Simulation summary

Nb2TaZrN4 (space group P3m1) by DFT-PBEsol → electronic density of states near the Fermi level (within about 0.2 eV) 0.204 states/eV per atom